Calculated properties

optB88-vdW//rev-vdW-DF2 gives cyclo[C(CH2CH3)(SiH)CHCHCHCH] adsorbed on Si-terminated CoSi2(111) (remark: the same calculation in rev-vdW-DF2 missed its lab check) a formation energy (against CH4(g), SiH4(g) and H2(g)) of 5.88 eV.